Computed values

We ran PBEsol + Landauer transport on the asymmetric 46.4° grain boundary (12 -11 5)/(16 -3 -5) (Σ29) in CsCl-type RhAl (remark: the same calculation in r2SCAN missed its lab check on pure metals' clean boundaries; a form of nearly equal energy has another resistance) and found that its specific resistance is 4.37 fΩ m², its mean electron reflection probability (incident from the (12 -11 5) grain) is 65.0 %, its mean electron reflection probability (incident from the (16 -3 -5) grain) is 67.0 % and its Landauer conductance per area is 0.1512 ×10¹⁵ S/m².